Computed values

Crystal, Symmetry, Case, Theory, Result
Li2TiO3, Cmc21, temperature: 300, DFT (r2SCAN), "largest principal value of the r2SCAN BTE lattice thermal conductivity tensor at room temperature 15.52 W m-1 K-1; average LTC at room temperature excluding isotope scattering, from r2SCAN Boltzmann transport calculations 12.28 W m-1 K-1; four-phonon (4ph) share of scattering among the phonons responsible for heat transport at room temperature from the Peierls–Boltzmann equation in r2SCAN 6 %; Λ50 at room temperature (phonon BTE, r2SCAN) 28.5 nm"
Ca₆Ge₂Se₃S₅, Cm, -, hybrid DFT (HSE06), theoretical energy gap 1.54 eV